Calculated properties

detailed balance with unit sticking on rev-vdW-DF2 run on Al(hfac)I2 adsorbed on Al/Cu-terminated η2-CuAl(001) (axes b < c < a), hfac: hexafluoroacetylacetonate (remark: this method missed its lab check on binding energies) finished: log10 of the desorption rate constant in s⁻¹ (200 °C) = -11.8, log10 of the desorption rate constant in s⁻¹ (300 °C) = -6.4, log10 of the desorption rate constant in s⁻¹ (400 °C) = -2.6
detailed balance with unit sticking on rev-vdW-DF2 run on CH2CHNCH2 adsorbed on the (100) facet of NiAl with Al as the terminating layer (remark: this method missed its lab check on binding energies) finished: log10 of the desorption rate constant in s⁻¹ (200 °C) = -16.6, log10 of the desorption rate constant in s⁻¹ (300 °C) = -10.4, log10 of the desorption rate constant in s⁻¹ (400 °C) = -6.1
detailed balance with unit sticking on optB88-vdW//rev-vdW-DF2 run on RhCl(PF3)2(ads) on Rh(100) (remark: the same calculation in rev-vdW-DF2 missed its lab check on binding energies; a bond is so stretched that an adsorbate may be little more than its pieces; some starts fell apart, so it may be short-lived) finished: log10 of the desorption rate constant in s⁻¹ (200 °C) = -24.5, log10 of the desorption rate constant in s⁻¹ (300 °C) = -17.3, log10 of the desorption rate constant in s⁻¹ (400 °C) = -12.2
detailed balance with unit sticking on optB88-vdW//rev-vdW-DF2 run on Ti(N(CH3)2)4 adsorbed on the Si/Ti-terminated (0001) surface of Ti5Si3 (remark: the same calculation in rev-vdW-DF2 missed its lab check on binding energies) finished: log10 of the desorption rate constant in s⁻¹ (200 °C) = -11.6, log10 of the desorption rate constant in s⁻¹ (300 °C) = -5.6, log10 of the desorption rate constant in s⁻¹ (400 °C) = -1.4
detailed balance with unit sticking on r2SCAN+rVV10//rev-vdW-DF2 run on AlH3(N(CH3)3) adsorbed on Al/Cu-terminated θ-CuAl2(101) (remark: the same calculation in rev-vdW-DF2 missed its lab check on binding energies; a bond is so stretched that an adsorbate may be little more than its pieces) finished: log10 of the desorption rate constant in s⁻¹ (200 °C) = 3.0, log10 of the desorption rate constant in s⁻¹ (300 °C) = 5.5, log10 of the desorption rate constant in s⁻¹ (400 °C) = 7.2
detailed balance with unit sticking on optB88-vdW//rev-vdW-DF2 run on CH3C(CH2)CH3 adsorbed on Ni(111) (remark: the same calculation in rev-vdW-DF2 missed its lab check on binding energies) finished: log10 of the desorption rate constant in s⁻¹ (200 °C) = 6.3, log10 of the desorption rate constant in s⁻¹ (300 °C) = 8.3, log10 of the desorption rate constant in s⁻¹ (400 °C) = 9.6
detailed balance with unit sticking on optB88-vdW//rev-vdW-DF2 run on cyclo[C(CH3)(SiH3)CHCHCHCH] on Si-terminated ZrSi2(021) (c < a < b) (remark: the same calculation in rev-vdW-DF2 missed its lab check on binding energies) finished: log10 of the desorption rate constant in s⁻¹ (200 °C) = 6.9, log10 of the desorption rate constant in s⁻¹ (300 °C) = 9.1, log10 of the desorption rate constant in s⁻¹ (400 °C) = 10.6
detailed balance with unit sticking on r2SCAN+rVV10//rev-vdW-DF2 run on Al(CH3CH(CH2)CH3)2Cp/Ni2Al3(10-11) (Al-terminated) (remark: the same calculation in rev-vdW-DF2 missed its lab check on binding energies; an adsorbate's ring lies on the surface, and has nearly left its metal) finished: log10 of the desorption rate constant in s⁻¹ (200 °C) = -3.2, log10 of the desorption rate constant in s⁻¹ (300 °C) = 0.8, log10 of the desorption rate constant in s⁻¹ (400 °C) = 3.6
detailed balance with unit sticking on rev-vdW-DF2 run on Ni(dmap)2 adsorbed on Ni/Si-terminated NiSi(111), dmap: 1-dimethylamino-2-propoxide (remark: this method missed its lab check on binding energies; some starts fell apart, so it may be short-lived) finished: log10 of the desorption rate constant in s⁻¹ (200 °C) = -32.1, log10 of the desorption rate constant in s⁻¹ (300 °C) = -23.5, log10 of the desorption rate constant in s⁻¹ (400 °C) = -17.5
detailed balance with unit sticking on RPBE//rev-vdW-DF2 run on Zn(C2H5)2 adsorbed on W(110) (remark: the same calculation in rev-vdW-DF2 missed its lab check on binding energies; some starts fell apart, so it may be short-lived) finished: log10 of the desorption rate constant in s⁻¹ (200 °C) = 11.5, log10 of the desorption rate constant in s⁻¹ (300 °C) = 12.4, log10 of the desorption rate constant in s⁻¹ (400 °C) = 13.1
detailed balance with unit sticking on r2SCAN+rVV10//rev-vdW-DF2 run on RuCp2 adsorbed on Ru(0001) (remark: the same calculation in rev-vdW-DF2 missed its lab check on binding energies) finished: log10 of the desorption rate constant in s⁻¹ (200 °C) = 0.9
detailed balance with unit sticking on rev-vdW-DF2 run on adsorbed SiH3CH3 on Si–Ti-terminated C54-TiSi2(131) (lattice constants ordered a < b < c) (remark: this method missed its lab check on binding energies) finished: log10 of the desorption rate constant in s⁻¹ (200 °C) = 4.2, log10 of the desorption rate constant in s⁻¹ (300 °C) = 6.3, log10 of the desorption rate constant in s⁻¹ (400 °C) = 7.7
detailed balance with unit sticking on r2SCAN+rVV10//rev-vdW-DF2 run on C2H4* on Si-terminated HfSi(210) (cell axes b < c < a) (remark: the same calculation in rev-vdW-DF2 missed its lab check on binding energies) finished: log10 of the desorption rate constant in s⁻¹ (200 °C) = 6.6, log10 of the desorption rate constant in s⁻¹ (300 °C) = 8.1, log10 of the desorption rate constant in s⁻¹ (400 °C) = 9.1
detailed balance with unit sticking on rev-vdW-DF2 run on CH3CHCH2 adsorbed on the ScSi (010) face terminated by scandium and silicon (c axis shortest, b axis longest) (remark: this method missed its lab check on binding energies) finished: log10 of the desorption rate constant in s⁻¹ (200 °C) = 8.6, log10 of the desorption rate constant in s⁻¹ (300 °C) = 10.0, log10 of the desorption rate constant in s⁻¹ (400 °C) = 11.1
detailed balance with unit sticking on rev-vdW-DF2 run on adsorbed C2H2 on Co/Si-terminated CoSi2(110) (remark: this method missed its lab check on binding energies) finished: log10 of the desorption rate constant in s⁻¹ (200 °C) = -10.1, log10 of the desorption rate constant in s⁻¹ (300 °C) = -5.3, log10 of the desorption rate constant in s⁻¹ (400 °C) = -2.0
detailed balance with unit sticking on RPBE//rev-vdW-DF2 run on N2 adsorbed on Ir(100) (remark: the same calculation in rev-vdW-DF2 missed its lab check on binding energies) finished: log10 of the desorption rate constant in s⁻¹ (200 °C) = 12.9, log10 of the desorption rate constant in s⁻¹ (300 °C) = 13.2, log10 of the desorption rate constant in s⁻¹ (400 °C) = 13.5
detailed balance with unit sticking on rev-vdW-DF2 run on 1,3-cyclohexadiene on the Pt(111) surface, chd: 1,3-cyclohexadiene (remark: this method missed its lab check on binding energies) finished: log10 of the desorption rate constant in s⁻¹ (200 °C) = -6.7, log10 of the desorption rate constant in s⁻¹ (300 °C) = -2.3, log10 of the desorption rate constant in s⁻¹ (400 °C) = 0.8
detailed balance with unit sticking on optB88-vdW//rev-vdW-DF2 run on cyclic fragment cyclo[CH(SiI3)CHCHCHCH] adsorbed at the Mo/Si-terminated (110) facet of tetragonal MoSi2 (remark: the same calculation in rev-vdW-DF2 missed its lab check on binding energies; some starts fell apart, so it may be short-lived) finished: log10 of the desorption rate constant in s⁻¹ (200 °C) = -13.2, log10 of the desorption rate constant in s⁻¹ (300 °C) = -7.7, log10 of the desorption rate constant in s⁻¹ (400 °C) = -3.9
detailed balance with unit sticking on optB88-vdW//rev-vdW-DF2 run on CH3CHCH2 adsorbed on Al/Ru-terminated RuAl(110) (remark: the same calculation in rev-vdW-DF2 missed its lab check on binding energies) finished: log10 of the desorption rate constant in s⁻¹ (200 °C) = 4.2, log10 of the desorption rate constant in s⁻¹ (300 °C) = 6.5, log10 of the desorption rate constant in s⁻¹ (400 °C) = 8.1
detailed balance with unit sticking on RPBE//rev-vdW-DF2 run on MoOBr3 adsorbed on the (110) facet of Mo5Si3 with Si as the terminating layer (remark: the same calculation in rev-vdW-DF2 missed its lab check on binding energies) finished: log10 of the desorption rate constant in s⁻¹ (200 °C) = 1.7, log10 of the desorption rate constant in s⁻¹ (300 °C) = 4.8, log10 of the desorption rate constant in s⁻¹ (400 °C) = 7.0
detailed balance with unit sticking on RPBE//rev-vdW-DF2 run on AlClI2 adsorbed on Al-terminated D023-ZrAl3(110) (remark: the same calculation in rev-vdW-DF2 missed its lab check on binding energies; some starts fell apart, so it may be short-lived) finished: log10 of the desorption rate constant in s⁻¹ (200 °C) = 1.9, log10 of the desorption rate constant in s⁻¹ (300 °C) = 4.6, log10 of the desorption rate constant in s⁻¹ (400 °C) = 6.4